formula, symmetry, functional, average volume per atom [Å3/atom]
TaTe4Ti, "P2/m, No. 10", r²SCAN+D4, 28